Relaxed structures from a DFT study of the C vacancy at the C core of the Frank partial of vacancy type in SiC (P63mc)

They can include metastable forms and reference structures, such as a clean host or a free molecule. Learned potentials proposed many of the starting structures, and made any amorphous part.

The defect in the dipole's cell (C359Si360, charge +2), relaxed in r2SCAN:
719
Lattice="15.9459 -19.0004 0.0069 16.0182 19.0004 0.1043 0 0 12.3107" pbc="T T T"
Si 17.699 -13.539 0.029
C 17.715 -11.625 0.039
Si 15.939 -10.965 0.027
C 15.94 -9.072 0.034
Si 12.565 -3.354 0.046
Si 3.598 0.331 0.013
Si 5.383 2.96 0.048
C 5.372 4.907 0.043
Si 21.262 -10.861 0.058
C 21.256 -8.98 0.059
Si 19.476 -8.422 0.053
Si 24.804 -8.03 0.065
C 19.487 -6.538 0.064
Si 15.991 -5.932 0.05
Si 21.242 -5.856 0.07
C 16.04 -4.062 0.07
C 21.258 -3.993 0.085
Si 17.803 -3.436 0.086
Si 7.234 -2.585 0.132
C 17.874 -1.563 0.116
C 12.683 -1.522 0.078
Si 10.972 -0.889 0.084
Si 16.137 -0.937 0.107
Si 21.357 -0.911 0.134
C 10.998 0.901 0.115
C 16.11 0.928 0.132
Si 9.179 1.023 0.127
Si 14.376 1.546 0.118
C 8.961 2.878 0.09
C 14.278 3.405 0.103
C 19.481 3.42 0.13
Si 10.722 3.753 0.096
Si 21.239 3.985 0.134
Si 16.022 4.055 0.111
C 10.681 5.607 0.083
Si 7.111 5.772 0.067
C 21.267 5.845 0.103
C 16.001 5.928 0.099
Si 12.455 6.379 0.089
Si 17.765 6.57 0.102
C 7.126 7.67 0.062
C 12.468 8.255 0.081
C 17.766 8.463 0.09
Si 10.663 8.691 0.074
Si 15.992 9.08 0.085
C 10.667 10.569 0.064
Si 19.529 1.551 0.187
C 21.265 0.917 0.279
C 25.259 0.46 1.357
C 16.775 -16.744 1.532
C 13.228 -14.041 1.528
Si 15.023 -13.485 1.547
C 9.73 -11.114 1.528
Si 13.285 -10.832 1.549
C 7.951 -8.414 1.511
Si 11.523 -8.173 1.536
C 11.537 -6.29 1.536
C 6.179 -5.714 1.514
Si 8.015 -5.377 1.5
C 8.087 -3.553 1.48
C 2.632 -2.897 1.51
Si 4.45 -2.299 1.524
Si 24.228 -1.101 1.54
Si 0.777 0.333 1.503
Si 27.183 0.529 1.503
Si 2.645 2.9 1.549
C 18.609 -14.182 1.567
Si 20.387 -13.477 1.582
C 15.042 -11.57 1.562
C 20.396 -11.562 1.59
Si 18.601 -10.978 1.581
C 18.6 -9.084 1.587
C 13.273 -8.941 1.555
C 23.928 -8.737 1.603
Si 16.832 -8.452 1.578
Si 22.122 -8.291 1.6
C 16.851 -6.565 1.59
C 22.124 -6.427 1.608
Si 18.616 -5.931 1.603
Si 13.354 -5.848 1.566
Si 23.872 -5.702 1.601
C 18.652 -4.06 1.621
C 13.413 -3.996 1.586
C 23.849 -3.884 1.597
Si 15.195 -3.425 1.608
Si 20.402 -3.4 1.629
Si 9.872 -3.108 1.566
Si 25.503 -2.971 1.597
C 29.118 -2.931 1.586
C 15.275 -1.558 1.636
C 10.011 -1.261 1.637
C 7.439 -0.944 1.553
Si 13.55 -0.929 1.627
C 4.421 -0.34 1.578
C 8.785 -0.266 1.645
C 30.892 -0.303 1.586
Si 11.796 1.489 1.649
C 6.306 2.364 1.591
C 27.36 2.517 1.587
Si 29.179 3.025 1.611
Si 8.012 3.33 1.618
C 11.657 3.306 1.636
Si 23.869 3.793 1.581
Si 13.397 3.985 1.639
C 8.019 5.23 1.612
C 23.926 5.638 1.596
C 13.361 5.836 1.63
C 18.632 5.929 1.644
Si 25.748 5.99 1.616
Si 9.771 6.108 1.618
Si 15.12 6.535 1.635
Si 20.408 6.501 1.64
C 9.797 7.987 1.612
Si 7.983 8.39 1.602
C 15.122 8.422 1.625
C 20.414 8.384 1.627
Si 23.992 8.698 1.617
Si 13.33 8.945 1.619
Si 18.655 9.073 1.628
C 13.323 10.843 1.608
C 18.646 10.975 1.619
Si 11.516 11.305 1.602
Si 22.2 11.381 1.622
Si 16.863 11.633 1.614
C 11.503 13.219 1.594
C 16.851 13.557 1.606
Si 13.225 14.091 1.593
Si 18.646 14.172 1.613
Si 14.977 16.757 1.59
C 20.49 -1.54 1.666
Si 18.732 -0.936 1.661
C 13.537 0.915 1.651
C 18.684 0.927 1.713
Si 16.948 1.561 1.676
C 16.882 3.436 1.653
C 22.083 3.356 1.678
Si 18.632 4.053 1.664
Si 22.16 1.512 1.859
Si 6.149 0.388 1.954
Si 24.475 1.271 2.84
Si 7.236 -2.641 2.86
C 14.035 -16.692 3.046
C 8.872 -6.04 3.047
Si 5.327 -4.973 3.047
C 5.372 -3.006 3.034
Si 15.86 -16.091 3.07
C 15.907 -14.168 3.087
Si 17.7 -13.54 3.105
Si 12.377 -13.306 3.068
C 17.715 -11.625 3.116
C 12.385 -11.396 3.084
Si 15.939 -10.966 3.104
Si 21.26 -10.862 3.135
Si 10.64 -10.594 3.07
C 15.94 -9.073 3.112
C 21.255 -8.981 3.136
C 10.616 -8.708 3.075
Si 14.184 -8.375 3.099
Si 19.475 -8.422 3.131
Si 24.803 -8.03 3.142
Si 8.864 -7.915 3.059
C 14.206 -6.497 3.108
C 19.486 -6.538 3.142
C 24.806 -6.162 3.14
Si 15.991 -5.932 3.128
Si 21.241 -5.856 3.148
Si 10.69 -5.632 3.083
Si 26.528 -5.262 3.139
C 16.039 -4.061 3.148
C 10.754 -3.768 3.103
Si 12.582 -3.369 3.132
Si 22.995 -3.311 3.135
C 26.499 -3.333 3.135
Si 28.163 -2.332 3.12
C 23.155 -1.415 3.109
C 1.668 -0.318 3.059
C 28.061 -0.271 3.068
Si 3.466 0.319 3.087
Si 29.954 0.357 3.119
C 3.557 2.262 3.096
Si 5.35 3.008 3.114
C 24.689 3.088 3.101
Si 26.536 3.318 3.132
C 5.356 4.93 3.122
Si 7.106 5.774 3.142
Si 23.067 6.316 3.146
C 7.124 7.67 3.14
C 10.667 10.568 3.141
Si 14.179 11.554 3.146
C 14.154 13.495 3.136
Si 15.933 14.187 3.142
C 15.904 16.117 3.136
Si 17.717 16.752 3.148
C 21.257 -3.993 3.162
Si 17.802 -3.436 3.163
C 17.872 -1.564 3.192
C 12.715 -1.538 3.173
Si 11.021 -0.915 3.167
Si 16.133 -0.939 3.182
Si 21.357 -0.911 3.212
C 10.989 0.876 3.187
C 16.105 0.926 3.207
Si 9.176 0.971 3.184
Si 14.37 1.543 3.19
C 8.95 2.835 3.158
C 14.277 3.402 3.179
C 19.481 3.42 3.207
Si 10.715 3.741 3.166
Si 21.239 3.984 3.212
Si 16.022 4.054 3.188
C 26.596 5.238 3.154
C 10.675 5.598 3.159
C 21.267 5.845 3.181
C 16.001 5.927 3.177
Si 12.452 6.375 3.165
Si 17.764 6.569 3.18
C 23.073 8.189 3.156
C 12.466 8.252 3.158
C 17.766 8.462 3.169
Si 10.661 8.689 3.15
Si 21.319 8.939 3.166
Si 15.991 9.078 3.164
C 21.305 10.829 3.163
C 15.978 10.982 3.154
Si 19.542 11.578 3.158
C 19.539 13.504 3.151
Si 19.53 1.55 3.265
C 21.266 0.917 3.357
Si 6.132 0.456 4.385
C 25.26 0.46 4.435
Si 8 -5.304 4.546
C 8.049 -3.413 4.469
C 16.765 -16.744 4.615
C 18.604 -14.179 4.649
C 13.229 -14.042 4.607
Si 15.024 -13.486 4.625
C 15.043 -11.571 4.64
C 9.729 -11.114 4.607
Si 13.286 -10.832 4.627
C 13.276 -8.942 4.635
C 7.947 -8.42 4.596
Si 11.527 -8.176 4.62
C 11.544 -6.297 4.626
C 6.181 -5.696 4.585
Si 9.865 -3.102 4.629
C 2.638 -2.894 4.576
Si 4.463 -2.292 4.574
Si 24.228 -1.101 4.618
C 4.405 -0.331 4.626
Si 0.755 0.332 4.596
Si 27.184 0.529 4.582
Si 2.632 2.904 4.63
Si 20.381 -13.471 4.667
C 20.394 -11.558 4.672
Si 18.6 -10.977 4.66
C 18.599 -9.084 4.666
C 23.928 -8.737 4.68
Si 16.831 -8.452 4.656
Si 22.122 -8.291 4.678
C 16.849 -6.564 4.668
C 22.124 -6.427 4.685
Si 13.358 -5.852 4.65
Si 18.615 -5.931 4.681
Si 23.872 -5.702 4.679
C 18.65 -4.059 4.7
C 13.42 -4.001 4.673
C 23.849 -3.884 4.675
Si 15.2 -3.426 4.691
Si 20.401 -3.4 4.707
Si 25.503 -2.971 4.675
C 29.115 -2.933 4.666
C 15.286 -1.56 4.72
C 20.489 -1.541 4.743
C 10.003 -1.257 4.722
Si 13.566 -0.93 4.712
Si 18.73 -0.936 4.739
C 8.788 -0.303 4.739
C 30.88 -0.304 4.674
C 13.535 0.914 4.727
Si 11.794 1.489 4.717
C 6.282 2.403 4.671
C 27.361 2.517 4.665
Si 29.18 3.025 4.69
Si 8.003 3.325 4.681
C 11.655 3.303 4.705
C 16.883 3.435 4.73
Si 23.869 3.793 4.659
Si 13.398 3.984 4.713
Si 18.632 4.053 4.741
C 8.018 5.224 4.684
C 23.926 5.639 4.675
C 13.36 5.834 4.706
C 18.632 5.928 4.722
Si 25.748 5.99 4.695
Si 9.77 6.106 4.693
Si 15.12 6.535 4.712
Si 20.408 6.501 4.719
C 9.796 7.985 4.689
Si 7.982 8.391 4.678
C 15.121 8.421 4.704
C 20.414 8.383 4.708
Si 23.99 8.696 4.7
Si 13.33 8.944 4.696
Si 18.654 9.073 4.706
C 13.323 10.843 4.686
C 18.646 10.975 4.699
Si 11.515 11.304 4.679
Si 22.206 11.388 4.698
Si 16.863 11.633 4.692
C 11.502 13.218 4.672
C 16.851 13.558 4.683
Si 13.223 14.09 4.671
Si 18.647 14.175 4.686
Si 14.971 16.756 4.672
C 18.683 0.927 4.79
Si 16.947 1.56 4.751
C 22.083 3.357 4.756
Si 22.16 1.512 4.937
C 7.481 -0.717 5.111
Si 7.223 -2.571 5.92
Si 24.475 1.271 5.918
C 14.033 -16.691 6.128
Si 12.376 -13.304 6.146
Si 10.637 -10.587 6.149
Si 8.858 -7.887 6.129
C 8.856 -5.991 6.108
Si 5.331 -4.956 6.118
C 5.379 -2.976 6.098
C 1.699 -0.312 6.14
C 28.06 -0.271 6.15
Si 15.858 -16.09 6.153
C 15.906 -14.167 6.167
Si 17.698 -13.539 6.186
C 17.715 -11.624 6.196
C 12.383 -11.392 6.162
Si 15.939 -10.965 6.183
Si 21.26 -10.86 6.213
C 15.94 -9.072 6.191
C 21.255 -8.98 6.214
C 10.609 -8.698 6.154
Si 14.184 -8.374 6.18
Si 19.475 -8.421 6.208
Si 24.803 -8.03 6.219
C 14.206 -6.496 6.192
C 19.486 -6.537 6.219
C 24.806 -6.162 6.218
Si 15.991 -5.932 6.209
Si 21.241 -5.856 6.226
Si 10.684 -5.615 6.16
Si 26.528 -5.261 6.218
C 16.039 -4.061 6.23
C 21.257 -3.992 6.24
C 10.742 -3.749 6.178
Si 12.577 -3.363 6.209
Si 17.802 -3.436 6.243
Si 22.996 -3.31 6.212
C 26.499 -3.333 6.214
Si 28.163 -2.331 6.2
C 23.155 -1.415 6.186
Si 3.516 0.336 6.155
Si 29.951 0.357 6.204
C 3.559 2.266 6.175
C 8.945 2.85 6.232
Si 5.344 2.993 6.189
C 24.69 3.088 6.179
Si 26.536 3.318 6.21
Si 10.726 3.75 6.239
C 5.357 4.923 6.205
C 26.596 5.239 6.233
C 10.676 5.602 6.234
Si 7.104 5.774 6.215
Si 23.067 6.318 6.226
Si 12.455 6.378 6.242
C 7.124 7.671 6.215
C 23.072 8.191 6.238
C 12.467 8.253 6.236
C 17.766 8.463 6.247
Si 10.661 8.69 6.227
Si 21.319 8.944 6.244
Si 15.991 9.079 6.241
C 10.667 10.568 6.219
C 21.307 10.838 6.239
C 15.979 10.984 6.232
Si 14.18 11.555 6.224
Si 19.545 11.584 6.235
C 14.157 13.497 6.213
C 19.545 13.514 6.226
Si 15.937 14.19 6.219
C 15.913 16.122 6.213
Si 17.732 16.758 6.223
C 17.873 -1.564 6.273
C 12.713 -1.532 6.25
Si 11.02 -0.908 6.255
Si 16.135 -0.939 6.265
Si 21.357 -0.911 6.29
C 11 0.887 6.265
C 16.108 0.926 6.284
Si 9.204 1.02 6.349
Si 14.374 1.544 6.265
Si 19.529 1.55 6.342
C 14.279 3.403 6.254
C 19.481 3.42 6.285
Si 21.24 3.985 6.29
Si 16.023 4.054 6.264
C 21.267 5.845 6.26
C 16.001 5.927 6.254
Si 17.765 6.569 6.258
C 21.265 0.917 6.434
C 8.04 -3.36 7.544
C 25.259 0.46 7.513
Si 7.992 -5.266 7.622
C 16.773 -16.743 7.696
C 18.607 -14.18 7.729
C 13.228 -14.04 7.685
Si 15.022 -13.484 7.704
Si 20.383 -13.469 7.743
C 15.04 -11.568 7.718
C 20.395 -11.557 7.75
C 9.728 -11.11 7.685
Si 18.6 -10.976 7.738
Si 13.284 -10.829 7.705
C 18.6 -9.083 7.743
C 13.27 -8.938 7.713
Si 16.832 -8.452 7.734
C 7.949 -8.398 7.671
Si 11.52 -8.165 7.699
C 16.851 -6.565 7.746
C 11.53 -6.282 7.707
Si 13.351 -5.846 7.73
C 6.181 -5.679 7.66
Si 9.859 -3.059 7.705
C 2.654 -2.886 7.654
C 29.121 -2.93 7.744
Si 4.48 -2.294 7.653
Si 24.228 -1.101 7.695
C 4.44 -0.323 7.709
Si 0.778 0.335 7.675
Si 27.183 0.529 7.661
C 6.295 2.389 7.736
C 27.36 2.517 7.743
Si 2.639 2.903 7.712
Si 23.869 3.793 7.737
Si 13.226 14.092 7.749
C 23.928 -8.736 7.758
Si 22.122 -8.291 7.756
C 22.123 -6.427 7.763
Si 18.616 -5.931 7.759
Si 23.872 -5.702 7.757
C 18.652 -4.06 7.778
C 13.408 -3.993 7.755
C 23.849 -3.884 7.753
Si 15.194 -3.424 7.771
Si 20.402 -3.399 7.785
Si 25.503 -2.97 7.753
C 15.278 -1.558 7.801
C 20.49 -1.54 7.821
C 10.017 -1.216 7.806
Si 13.555 -0.928 7.798
Si 18.732 -0.936 7.817
C 30.894 -0.302 7.754
C 13.547 0.916 7.803
Si 11.815 1.5 7.804
Si 16.947 1.561 7.829
Si 29.179 3.026 7.769
C 11.663 3.312 7.778
Si 8.02 3.351 7.768
C 16.882 3.436 7.808
C 22.083 3.357 7.833
Si 13.404 3.989 7.789
Si 18.632 4.054 7.819
C 8.017 5.237 7.757
C 23.927 5.638 7.753
C 13.363 5.838 7.783
C 18.632 5.929 7.8
Si 25.747 5.993 7.772
Si 9.775 6.112 7.771
Si 15.122 6.537 7.79
Si 20.408 6.503 7.796
C 9.797 7.988 7.766
Si 7.983 8.392 7.755
C 15.122 8.423 7.781
C 20.414 8.387 7.785
Si 23.992 8.708 7.776
Si 13.331 8.946 7.774
Si 18.655 9.076 7.783
C 13.324 10.845 7.763
C 18.648 10.98 7.775
Si 11.516 11.306 7.757
Si 22.208 11.402 7.774
Si 16.865 11.637 7.769
C 11.504 13.219 7.75
C 16.857 13.563 7.76
Si 18.654 14.179 7.764
Si 14.981 16.758 7.751
C 8.815 -0.175 7.883
C 18.683 0.928 7.867
Si 6.108 0.487 7.965
Si 22.159 1.512 8.014
C 7.486 -0.674 8.237
Si 7.227 -2.554 9.038
Si 24.474 1.271 8.996
C 14.035 -16.69 9.204
Si 15.861 -16.089 9.231
C 15.907 -14.166 9.245
Si 12.374 -13.302 9.224
C 12.381 -11.389 9.24
Si 10.634 -10.582 9.226
C 10.602 -8.689 9.231
Si 8.85 -7.864 9.212
C 8.837 -5.948 9.197
Si 10.671 -5.59 9.242
Si 5.335 -4.952 9.199
C 5.39 -2.978 9.178
C 1.725 -0.312 9.228
C 28.062 -0.27 9.226
Si 17.699 -13.538 9.265
C 17.715 -11.624 9.273
Si 15.939 -10.965 9.261
Si 21.261 -10.86 9.291
C 15.94 -9.072 9.268
C 21.256 -8.98 9.292
Si 14.184 -8.373 9.256
Si 19.475 -8.421 9.286
Si 24.804 -8.03 9.297
C 14.207 -6.495 9.266
C 19.487 -6.538 9.297
C 24.807 -6.161 9.295
Si 15.991 -5.932 9.285
Si 21.242 -5.856 9.303
Si 26.529 -5.261 9.295
C 16.04 -4.061 9.306
C 21.258 -3.992 9.318
C 10.714 -3.717 9.266
Si 17.803 -3.436 9.32
Si 12.56 -3.35 9.293
Si 22.996 -3.31 9.29
C 26.5 -3.332 9.291
Si 28.165 -2.33 9.276
C 17.874 -1.563 9.35
C 12.693 -1.52 9.341
C 23.156 -1.414 9.264
Si 10.989 -0.882 9.347
Si 16.137 -0.937 9.342
Si 3.547 0.334 9.265
Si 29.956 0.358 9.28
Si 14.375 1.547 9.348
C 3.579 2.267 9.26
C 8.973 2.891 9.296
Si 5.358 3.015 9.284
C 24.689 3.089 9.257
Si 26.536 3.319 9.288
C 14.277 3.406 9.334
Si 10.737 3.763 9.317
Si 16.022 4.056 9.343
C 5.364 4.93 9.28
C 26.595 5.24 9.309
C 10.685 5.612 9.312
Si 7.112 5.781 9.297
C 21.268 5.846 9.336
C 16.001 5.929 9.332
Si 23.067 6.319 9.301
Si 12.459 6.382 9.32
Si 17.765 6.57 9.335
C 7.125 7.674 9.293
C 23.072 8.193 9.31
C 12.469 8.257 9.313
C 17.766 8.464 9.323
Si 10.663 8.692 9.305
Si 21.32 8.948 9.32
Si 15.992 9.081 9.319
C 10.667 10.57 9.296
C 21.309 10.844 9.315
C 15.98 10.986 9.309
Si 14.181 11.557 9.301
Si 19.547 11.587 9.313
C 14.16 13.5 9.291
C 19.549 13.518 9.305
Si 15.943 14.194 9.297
C 15.926 16.125 9.293
Si 17.753 16.758 9.308
Si 21.357 -0.911 9.367
C 11.04 0.91 9.352
C 16.109 0.928 9.362
Si 9.251 1.07 9.395
Si 19.529 1.551 9.42
C 19.481 3.42 9.363
Si 21.239 3.985 9.367
C 21.265 0.917 9.512
Si 6.498 0.467 10.573
C 25.26 0.46 10.59
C 7.945 -8.407 10.742
C 6.176 -5.674 10.746
Si 7.975 -5.228 10.737
C 7.984 -3.26 10.724
C 2.68 -2.879 10.74
Si 27.183 0.53 10.737
C 16.777 -16.743 10.771
C 18.61 -14.181 10.805
C 13.227 -14.039 10.762
Si 15.022 -13.484 10.781
Si 20.388 -13.475 10.828
C 15.04 -11.568 10.795
C 20.397 -11.561 10.828
C 9.727 -11.111 10.761
Si 18.601 -10.978 10.816
Si 13.284 -10.829 10.782
C 18.601 -9.084 10.821
C 13.271 -8.938 10.788
C 23.929 -8.736 10.836
Si 16.832 -8.452 10.811
Si 22.123 -8.291 10.833
Si 11.522 -8.166 10.771
C 16.852 -6.565 10.823
C 22.124 -6.427 10.841
C 11.534 -6.283 10.773
Si 18.617 -5.931 10.837
Si 13.353 -5.846 10.802
Si 23.872 -5.702 10.834
C 13.411 -3.994 10.824
C 23.849 -3.884 10.83
Si 15.195 -3.423 10.844
Si 9.811 -3.012 10.797
Si 25.503 -2.97 10.83
C 29.121 -2.929 10.82
Si 4.532 -2.295 10.753
Si 24.228 -1.101 10.773
C 4.611 -0.333 10.785
C 30.897 -0.301 10.827
Si 0.783 0.334 10.754
C 6.358 2.399 10.803
C 27.36 2.517 10.82
Si 2.646 2.903 10.794
Si 29.179 3.027 10.846
Si 8.048 3.363 10.848
Si 23.869 3.794 10.814
C 8.03 5.247 10.838
C 23.926 5.639 10.829
Si 25.747 5.992 10.849
C 9.799 7.991 10.844
Si 7.984 8.392 10.835
Si 23.99 8.704 10.849
C 13.324 10.845 10.841
Si 11.516 11.306 10.835
Si 16.867 11.638 10.847
C 11.504 13.22 10.827
C 16.862 13.567 10.839
Si 13.227 14.093 10.826
Si 18.663 14.183 10.846
Si 14.983 16.76 10.826
C 18.652 -4.06 10.855
Si 20.402 -3.399 10.863
C 15.282 -1.557 10.875
C 20.49 -1.54 10.899
C 9.87 -1.147 10.865
Si 13.561 -0.922 10.871
Si 18.732 -0.936 10.895
C 8.642 0.071 10.893
C 13.551 0.921 10.889
C 18.683 0.928 10.946
Si 11.816 1.502 10.897
Si 16.947 1.561 10.908
C 11.659 3.316 10.867
C 16.882 3.437 10.886
C 22.083 3.357 10.911
Si 13.4 3.99 10.872
Si 18.632 4.054 10.897
C 13.363 5.839 10.862
C 18.632 5.929 10.877
Si 9.781 6.116 10.851
Si 15.122 6.538 10.868
Si 20.408 6.502 10.872
C 15.122 8.424 10.858
C 20.414 8.386 10.859
Si 13.331 8.947 10.852
Si 18.655 9.076 10.86
C 18.648 10.98 10.852
Si 22.209 11.403 10.854
Si 22.159 1.512 11.092
Si 24.474 1.271 12.073
C 14.035 -16.69 12.28
Si 15.86 -16.089 12.305
C 15.907 -14.166 12.32
Si 12.375 -13.304 12.301
C 12.383 -11.393 12.317
Si 10.637 -10.589 12.302
C 10.609 -8.701 12.304
Si 14.184 -8.374 12.332
Si 8.859 -7.893 12.276
C 14.207 -6.496 12.341
C 8.856 -6.004 12.255
Si 10.678 -5.605 12.303
Si 5.332 -4.963 12.293
C 10.728 -3.732 12.316
C 5.381 -2.995 12.311
C 23.156 -1.415 12.342
C 1.742 -0.311 12.279
C 28.061 -0.27 12.301
C 3.589 2.26 12.325
C 24.689 3.089 12.334
C 24.807 -6.162 12.373
Si 26.529 -5.261 12.372
Si 22.996 -3.31 12.368
C 26.5 -3.333 12.368
Si 28.164 -2.33 12.352
Si 29.954 0.358 12.353
Si 26.536 3.318 12.365
C 26.596 5.239 12.386
Si 23.067 6.317 12.378
C 23.073 8.191 12.386
Si 21.319 8.943 12.395
C 21.307 10.835 12.389
C 15.98 10.985 12.385
Si 14.181 11.556 12.379
Si 19.545 11.582 12.391
C 14.159 13.499 12.368
C 19.545 13.511 12.388
Si 15.941 14.193 12.374
C 15.922 16.125 12.366
Si 17.748 16.76 12.379
